First-principles data

Compound  Case  Functional  Remark  Result
OH-terminated amorphous SiO2 (4.1 OH nm⁻²)  C atom (in C16H41HfN4; bonded to 2 H, N and C; C-N 1.49 Å, C-C 1.51 Å; one of 3 alike) of reacted Hf(NEt2)4 (turned into C16H41HfN4 (with H from the slab, on O)), coverage 0.34 per nm²  r2SCAN ΔSCF on r2SCAN+rVV10 geometries  not checked against measurements; one small patch, and a learned potential made the glass; the surface is metastable, as it has a lower form; other products may be lower  core-level C 1s binding-energy shift (relative to C bonded to 2 H, N and C in gaseous Hf(NEt2)4, a mean over 8 such atoms) 0.83 eV; initial-state part of the C 1s shift (relative to C bonded to 2 H, N and C in gaseous Hf(NEt2)4, a mean over 8 such atoms) 1.08 eV; final-state (screening) part of the C 1s shift (relative to C bonded to 2 H, N and C in gaseous Hf(NEt2)4, a mean over 8 such atoms) -0.25 eV
Mo(110) with one threefold-site O atom per two top-layer Mo atoms (2×1 periodicity)  C atom (in C6H14N; bonded to 3 H and C; one of 4 alike) of the adsorbed product of the step SiH3(NiPr2) → SiH3* + NiPr2*, coverage 0.89 per nm²  PBEsol ΔSCF on r2SCAN+rVV10 geometries  not checked against measurements; the product may have lower forms  C 1s binding energy shift with respect to C bound to 3 H and another C in gaseous SiH3(NiPr2) (adsorbate-free surface's work function added) -0.91 eV
pristine aluminum (111) substrate  C atom (bonded to 3 H and N; one of 8 alike) of intact adsorbed Ti(NMe2)4, coverage 0.91 per nm²  PBEsol ΔSCF on r2SCAN+rVV10 geometries  not checked against measurements; partly dissociated, with a bond stretched by over 18%  core-level C 1s binding-energy shift (relative to C bonded to 3 H and N in gaseous Ti(NMe2)4, a mean over 8 such atoms, after adding the adsorbate-free surface's work function) -0.97 eV
hydroxyl-terminated wurtzite ZnO(0001) with bridging OH at a surface density of 5.6 nm⁻²  C atom (bonded to 3 H and N; one of 2 alike) of intact adsorbed HNMe2, coverage 0.92 per nm²  PBEsol ΔSCF on r2SCAN+rVV10 geometries  not checked against measurements; the slab has an unscreened polarization field; a bond of the surface opens  carbon 1s core-electron binding-energy shift relative to C bonded to 3 H and N in gaseous HNMe2 -1.78 eV
surface-fluorinated (-111)-oriented monoclinic HfO2 (fluorine areal density 18.3 nm⁻²)  C atom (bonded to 2 H, C and Zn; C-C 1.53 Å, C-Zn 1.92 Å) of intact adsorbed ZnEt2, coverage 0.76 per nm²  HSE06 ΔSCF on r2SCAN+rVV10 geometries  not checked against measurements; the surface is metastable, as it has a lower form; a bond of the surface opens  C 1s chemical shift relative to C bonded to 2 H, C and Zn in gas-phase Zn(C2H5)2 -0.42 eV
OH-terminated amorphous InGaZnO4 (6.9 OH nm⁻²)  C atom (in C5H8InO3; bonded to 3 H and C; one of 2 alike) of the adsorbed product of the step O-In(acac)2* + H2O → O-In(OH)(acac)* + Hacac (earlier: In(acac)3 binds at O-H and loses acac as Hacac), coverage 0.86 per nm²  PBEsol ΔSCF on r2SCAN+rVV10 geometries  not checked against measurements; one small patch, and a learned potential made the glass; the surface is metastable, as it has a lower form; the product may have lower forms  core-level C 1s binding-energy shift (relative to C bonded to 3 H and C in gaseous In(acac)3) -1.20 eV
bare (0001)-oriented β-Si3N4 surface  C atom (bonded to 3 H and C; C-C 1.53 Å) of intact adsorbed Ru(EtCp)2, coverage 0.67 per nm²  HSE06 ΔSCF on r2SCAN+rVV10 geometries  not checked against measurements; the surface is metastable, as it has a lower form; partly dissociated, with a bond stretched by over 18%  core-level C 1s binding-energy shift (relative to C bonded to 3 H and C in gaseous Ru(EtCp)2) 0.24 eV
0.25 ML O(fcc)/Ir(111)-(2×2)  C atom (in C7H9Ru; bonded to H, 2 C and Ru; one of 4 alike) of the adsorbed product of the step Ru(EtCp)2 → Ru(EtCp)* + EtCp*, coverage 0.98 per nm²  PBEsol ΔSCF on r2SCAN+rVV10 geometries  not checked against measurements; the product may have lower forms  core-level C 1s binding-energy shift (relative to C bonded to H, 2 C and Ru in gaseous Ru(EtCp)2, the lower in binding energy of 2 such, after adding the adsorbate-free surface's work function) 0.26 eV